Computed values

B-doped silica glass with B/Si = 4/15 (simulated as Si₃₀B₈O₇₂), reaction Si-O + HCl → Si-Cl + H-O of one molecule with one Si-O bond, for one 1.62 Å Si–O bond chosen for its low-energy transition state, attacked Si coordinated by 4 O, leaving O by 2 Si, Si–O–Si angle 127° | transition-state theory on r2SCAN+rVV10 (remark: not checked against measurements; the glass is a bond-switching model; may be several orders of magnitude too high; rough, as the saddle's unstable mode wasn't resolved; no tunnelling or back reaction) | log10 of the reaction rate constant k in s⁻¹ at 25 °C, starting from the molecular precursor state beside the bond -10.2 | log10 of the number of reactions per bond per second at 25 °C when equilibrated with the gas at 1 bar -10.4
F in-diffusion at Ni/Si-terminated NiSi(010), axes b < a < c, the most weakly bound atom of an adsorbed layer of 5.2 F atoms/nm² (3 per cell), with the others left on the surface, from its most stable site up to 2.15 Å deep to that 2.15 to 4.3 Å deep | r2SCAN+rVV10 + harmonic transition-state theory on rescaled rev-vdW-DF2 geometries and vibrations (remark: not checked against measurements; a host atom moved far off its site; metastable, as a structure with a displaced host atom lies lower; a whole plane shifted sideways, so it may depend on the slab's size) | decadic logarithm of the 200 °C rate coefficient in s⁻¹ -1.1 | decadic logarithm of the 300 °C rate coefficient in s⁻¹ 1.3 | decadic logarithm of the 400 °C rate coefficient in s⁻¹ 3.0
outward diffusion of H at the Mo(111) surface, the most weakly bound atom of an adsorbed layer of 15.5 H atoms/nm² (8 per cell), with the others left on the surface, from its most stable site 2.15 to 4.3 Å deep to that up to 2.15 Å deep, no tunneling | r2SCAN+rVV10 + harmonic transition-state theory on rescaled rev-vdW-DF2 geometries and vibrations (remark: not checked against measurements; the saddle leads to a state with another adatom moved) | decadic logarithm of the 200 °C rate coefficient in s⁻¹ 10.6 | decadic logarithm of the 300 °C rate coefficient in s⁻¹ 11.1 | decadic logarithm of the 400 °C rate coefficient in s⁻¹ 11.4
GeS₂ glass, reaction Ge-S + NH3 → Ge-NH2 + H-S of one molecule with one Ge-S bond, for one 2.14 Å Ge–S bond chosen for its low-energy transition state, attacked Ge coordinated by 3 S, leaving S by 2 Ge, Ge–S–Ge angle 100° | transition-state theory on r2SCAN+rVV10 (remark: not checked against measurements; a learned potential made the glass; may be several orders of magnitude too high; the attacked bond doesn't fully break; no tunnelling or back reaction) | log10 of the reaction rate constant k in s⁻¹ at 25 °C, starting from the molecular precursor state beside the bond -12.8 | log10 of the number of reactions per bond per second at 25 °C when equilibrated with the gas at 1 bar -12.8
B out-diffusion at the Ni-terminated δ-Ni₂Si(100) surface, axes b < a < c, 1.9 B atoms/nm², from its most stable site 2.15 to 4.3 Å deep to that up to 2.15 Å deep | r2SCAN+rVV10 + harmonic transition-state theory on rescaled rev-vdW-DF2 geometries and vibrations (remark: not checked against measurements; a host atom moved far off its site; metastable, as a structure with a displaced host atom lies lower; a whole plane shifted sideways, so it may depend on the slab's size) | decadic logarithm of the 200 °C rate coefficient in s⁻¹ 6.4 | decadic logarithm of the 300 °C rate coefficient in s⁻¹ 7.5 | decadic logarithm of the 400 °C rate coefficient in s⁻¹ 8.3
inward diffusion of C at the Si-terminated C49-TiSi2(021) surface, axes a < c < b, 1.2 C atoms/nm², from its most stable site on the surface to that up to 2.37 Å deep | BEEF-vdW + harmonic transition-state theory on rescaled rev-vdW-DF2 geometries and vibrations (remark: not checked against measurements; the real surface would probably be partly covered by its own adatoms) | decadic logarithm of the 200 °C rate coefficient in s⁻¹ -3.9 | decadic logarithm of the 300 °C rate coefficient in s⁻¹ -1.0 | decadic logarithm of the 400 °C rate coefficient in s⁻¹ 1.1
outward diffusion of B at the Al-terminated θ-CuAl2(001) surface, 1.4 B atoms/nm², from its most stable site 2.15 to 5 Å deep to that up to 2.15 Å deep | RPBE + harmonic transition-state theory on rescaled rev-vdW-DF2 geometries and vibrations (remark: not checked against measurements) | decadic logarithm of the 200 °C rate coefficient in s⁻¹ 7.1 | decadic logarithm of the 300 °C rate coefficient in s⁻¹ 8.1 | decadic logarithm of the 400 °C rate coefficient in s⁻¹ 8.9
amorphous SiOₓ with x = 1.75 (modelled as Si40O70), reaction Si-Si + H2 → Si-H + H-Si of one molecule with one Si-Si bond, at one 2.33 Å bond picked for a low transition state and as typical, with the attacked Si bonded to 3 O and 1 Si, and the leaving Si to 2 O and 2 Si at angles of 103°, 113° and 114° to the bond | transition-state theory on r2SCAN+rVV10 (remark: not checked against measurements; the glass is a bond-switching model; other bonds change too; may be several orders of magnitude too high; no tunnelling or back reaction) | log10 of the reaction rate constant k in s⁻¹ at 25 °C, starting from the molecular precursor state beside the bond -30.4 | log10 of the number of reactions per bond per second at 25 °C when equilibrated with the gas at 1 bar -32.9
F in-diffusion at Si-terminated ZrSi₂(021), axes c < a < b, weakest-bound atom of a 4.9 F atoms/nm² adlayer (3 per cell), others kept on the surface, from its most stable surface site to its most stable site within 2.58 Å below the surface | rev-vdW-DF2 + harmonic transition-state theory (remark: not checked against measurements; the saddle leads to a state with another adatom moved) | decadic logarithm of the 200 °C rate coefficient in s⁻¹ -25.1 | decadic logarithm of the 300 °C rate coefficient in s⁻¹ -18.6 | decadic logarithm of the 400 °C rate coefficient in s⁻¹ -14.0
P out-diffusion at the Si/Ti-terminated Ti₅Si₃(0001) surface, 2.1 × 10¹⁴ P atoms/cm², migration from the most favorable site 2.15–4.3 Å deep to the most favorable one no deeper than 2.15 Å | rev-vdW-DF2 + harmonic transition-state theory (remark: not checked against measurements) | decadic logarithm of the 200 °C rate coefficient in s⁻¹ -23.6 | decadic logarithm of the 300 °C rate coefficient in s⁻¹ -17.2 | decadic logarithm of the 400 °C rate coefficient in s⁻¹ -12.7
O diffusion toward the bulk at the Cu(111) surface, O coverage 5.9 nm⁻² (3 per cell), least strongly bound atom, lowest-energy adsorption site → lowest-energy subsurface site (depth ≤ 2.15 Å), others stay on the surface | BEEF-vdW + harmonic transition-state theory on rescaled rev-vdW-DF2 geometries and vibrations (remark: not checked against measurements; rough, as the saddle is mainly a motion of other atoms; the saddle leads to a state with another adatom moved) | decadic logarithm of the 200 °C rate coefficient in s⁻¹ 1.7 | decadic logarithm of the 300 °C rate coefficient in s⁻¹ 3.7 | decadic logarithm of the 400 °C rate coefficient in s⁻¹ 5.2
inward diffusion of H at the TiN(100) surface, H coverage 1.4 atoms/nm², from the most stable subsurface site up to 2.15 Å deep to the most stable site at 2.15–4.3 Å depth, tunneling neglected | BEEF-vdW + harmonic transition-state theory on rescaled rev-vdW-DF2 geometries and vibrations (remark: not checked against measurements) | decadic logarithm of the 200 °C rate coefficient in s⁻¹ 2.1 | decadic logarithm of the 300 °C rate coefficient in s⁻¹ 4.1 | decadic logarithm of the 400 °C rate coefficient in s⁻¹ 5.4
amorphous Hf2Si2O5N2, reaction Si-N + H2 → Si-H + H-N of one molecule with one Si-N bond, at one 1.78 Å bond picked for a low product, with the attacked Si bonded to 3 O and 1 N, and the leaving N to 3 Si at angles of 116° and 120° to the bond | transition-state theory on r2SCAN+rVV10 (remark: not checked against measurements; a learned potential made the glass; the search is unsure in glasses with a metal; no tunnelling or back reaction) | log10 of the reaction rate constant k in s⁻¹ at 400 °C, starting from the molecular precursor state beside the bond 3.7 | log10 of the number of reactions per bond per second at 400 °C when equilibrated with the gas at 1 bar -5.3 | log10 of the reaction rate constant k in s⁻¹ at 900 °C, starting from the molecular precursor state beside the bond 7.2 | log10 of the number of reactions per bond per second at 900 °C when equilibrated with the gas at 1 bar -0.3
F out-diffusion at the Pd(111) surface, the most weakly bound atom of an adsorbed layer of 5.0 F atoms/nm² (3 per cell), with the others left on the surface, from its most stable site 2.15 to 4.3 Å deep to that on the surface | r2SCAN+rVV10 + harmonic transition-state theory on rescaled rev-vdW-DF2 geometries and vibrations (remark: not checked against measurements; a host atom moved far off its site; the saddle leads to a state with a displaced host atom) | decadic logarithm of the 200 °C rate coefficient in s⁻¹ 4.6 | decadic logarithm of the 300 °C rate coefficient in s⁻¹ 6.1 | decadic logarithm of the 400 °C rate coefficient in s⁻¹ 7.1
BPSG with an atomic ratio B:P:Si = 3:2:14 (modeled as Si₂₈B₆P₄O₇₅), reaction B-O + HBr → B-Br + H-O of one molecule with one B-O bond, at one 1.37 Å bond of the attacked BO3 unit, selected for low transition-state energy, the leaving O bridging 1 B and 1 Si at an angle of 118° | transition-state theory on r2SCAN+rVV10 (remark: not checked against measurements; the glass is a bond-switching model; may be several orders of magnitude too high; the attacked bond doesn't fully break; no tunnelling or back reaction) | log10 of the reaction rate constant k in s⁻¹ at 25 °C, starting from the molecular precursor state beside the bond -6.3 | log10 of the number of reactions per bond per second at 25 °C when equilibrated with the gas at 1 bar -6.8
F in-diffusion at Co/Si-terminated CoSi₂(110), F coverage 9.9 nm⁻² (8 per cell), least strongly bound atom, lowest-energy adsorption site → lowest-energy subsurface site (depth ≤ 2.15 Å), others stay on the surface | RPBE + harmonic transition-state theory on rescaled rev-vdW-DF2 geometries and vibrations (remark: not checked against measurements; the shallow and deep sites lie at nearly one depth; the layer reconstructs the surface, and other reconstructions may be lower; metastable, as a structure with a displaced host atom lies lower; the saddle leads to a state with another adatom moved) | decadic logarithm of the 200 °C rate coefficient in s⁻¹ -24.2 | decadic logarithm of the 300 °C rate coefficient in s⁻¹ -17.9 | decadic logarithm of the 400 °C rate coefficient in s⁻¹ -13.4
silicon oxycarbide (amorphous, 9 at% C, 0 at% H, model formula Si₄₂C₁₀O₆₄), reaction Si-C + H2S → Si-SH + H-C of one molecule with one Si-C bond, one 1.97-Å bond, selected as giving a low product energy, whose attacked Si carries 3 O and 1 C and whose leaving C carries 4 Si, set at 100°, 110° and 111° to the bond | transition-state theory on r2SCAN+rVV10 (remark: not checked against measurements; the glass is a bond-switching model; may be several orders of magnitude too high; the highest of 2 saddles; no tunnelling or back reaction) | log10 of the reaction rate constant k in s⁻¹ at 25 °C, starting from the molecular precursor state beside the bond -26.7 | log10 of the number of reactions per bond per second at 25 °C when equilibrated with the gas at 1 bar -27.1
amorphous SiO_x network with stoichiometry x = 1.5 (represented by Si₄₄O₆₆), reaction Si-O + NH3 → Si-NH2 + H-O of one molecule with one Si-O bond, single 1.63 Å Si-O bond singled out for a low TS, attacked Si center bearing 3 O and 1 Si, outgoing O attached to 2 Si with its other bond 157° from the one that breaks | transition-state theory on r2SCAN+rVV10 (remark: not checked against measurements; the glass is a bond-switching model; may be several orders of magnitude too high; the highest of 2 saddles; a higher saddle may lie on the way; no tunnelling or back reaction) | log10 of the reaction rate constant k in s⁻¹ at 25 °C, starting from the molecular precursor state beside the bond -9.1 | log10 of the number of reactions per bond per second at 25 °C when equilibrated with the gas at 1 bar -10.9
inward diffusion of N at the stepped Rh(211) surface, 1.4 N atoms/nm², from its most stable site on the surface to that up to 2.15 Å deep | BEEF-vdW + harmonic transition-state theory on rescaled rev-vdW-DF2 geometries and vibrations (remark: the same calculation in rev-vdW-DF2 missed its lab check) | decadic logarithm of the 200 °C rate coefficient in s⁻¹ -2.5 | decadic logarithm of the 300 °C rate coefficient in s⁻¹ 0.2 | decadic logarithm of the 400 °C rate coefficient in s⁻¹ 2.1
F in-diffusion at Si-terminated IrSi(011), axes b < a < c, the most weakly bound atom of an adsorbed layer of 5.1 F atoms/nm² (4 per cell), with the others left on the surface, from its most stable site on the surface to that up to 2.15 Å deep | RPBE + harmonic transition-state theory on rescaled rev-vdW-DF2 geometries and vibrations (remark: not checked against measurements; a lower route may have been missed) | decadic logarithm of the 200 °C rate coefficient in s⁻¹ -46.9 | decadic logarithm of the 300 °C rate coefficient in s⁻¹ -36.6 | decadic logarithm of the 400 °C rate coefficient in s⁻¹ -29.4
N out-diffusion at the Ru(10-11) surface, 10.6 N/nm² adlayer (7/cell), weakest-bound atom, 2.15–4.3 Å deep → subsurface ≤ 2.15 Å deep, most stable site of each range, rest on the surface | BEEF-vdW + harmonic transition-state theory on rescaled rev-vdW-DF2 geometries and vibrations (remark: not checked against measurements) | decadic logarithm of the 200 °C rate coefficient in s⁻¹ 5.8 | decadic logarithm of the 300 °C rate coefficient in s⁻¹ 7.1 | decadic logarithm of the 400 °C rate coefficient in s⁻¹ 7.9
amorphous ZnSnO3, reaction Zn-O + H2O → Zn-OH + H-O of one molecule with one Zn-O bond, at one 1.99 Å bond picked as typical, with the attacked Zn bonded to 4 O, and the leaving O to 4 Zn at angles of 90°, 109° and 113° to the bond | transition-state theory on r2SCAN+rVV10 (remark: not checked against measurements; a learned potential made the glass; other bonds change too; may be several orders of magnitude too high; the search is unsure in glasses with a metal; includes the molecule's move from another atom, where it may react more easily; rough, as the saddle's unstable mode wasn't resolved; no tunnelling or back reaction) | log10 of the reaction rate constant k in s⁻¹ at 25 °C, starting from the molecular precursor state beside the bond -20.2
inward migration of Cl at the Si-terminated t-WSi₂(112) surface, Cl coverage 1.2 nm⁻², inward, lowest-energy surface site → lowest-energy site at 2.15–4.3 Å depth | r2SCAN+rVV10 + harmonic transition-state theory on rescaled rev-vdW-DF2 geometries and vibrations (remark: not checked against measurements; rough, as the saddle is mainly a motion of other atoms; the saddle leads to a state with a displaced host atom) | decadic logarithm of the 200 °C rate coefficient in s⁻¹ -102.7 | decadic logarithm of the 300 °C rate coefficient in s⁻¹ -82.7 | decadic logarithm of the 400 °C rate coefficient in s⁻¹ -68.7
F in-diffusion at Si/Ti-terminated TiSi(210), axes b < c < a, 1.0 F atoms/nm², from its most stable site on the surface to that up to 2.15 Å deep | rev-vdW-DF2 + harmonic transition-state theory (remark: not checked against measurements) | decadic logarithm of the 200 °C rate coefficient in s⁻¹ -21.0 | decadic logarithm of the 300 °C rate coefficient in s⁻¹ -15.3 | decadic logarithm of the 400 °C rate coefficient in s⁻¹ -11.2
outward diffusion of N at the Al-terminated Al3Ti(110) surface, 1.4 N atoms/nm², from its most stable site up to 2.15 Å deep to that on the surface | BEEF-vdW + harmonic transition-state theory on rescaled rev-vdW-DF2 geometries and vibrations (remark: not checked against measurements) | decadic logarithm of the 200 °C rate coefficient in s⁻¹ 2.6 | decadic logarithm of the 300 °C rate coefficient in s⁻¹ 4.4 | decadic logarithm of the 400 °C rate coefficient in s⁻¹ 5.6
outward diffusion of O at the Mo/Si-terminated tetragonal MoSi₂(110) surface, θ_O = 1.9 nm⁻², IS: lowest subsurface minimum at depth ≤ 2.15 Å, FS: lowest on-surface minimum | rev-vdW-DF2 + harmonic transition-state theory (remark: not checked against measurements; a host atom moved far off its site; almost no barrier, so only a formal rate) | decadic logarithm of the 200 °C rate coefficient in s⁻¹ 12.9 | decadic logarithm of the 300 °C rate coefficient in s⁻¹ 12.9 | decadic logarithm of the 400 °C rate coefficient in s⁻¹ 12.9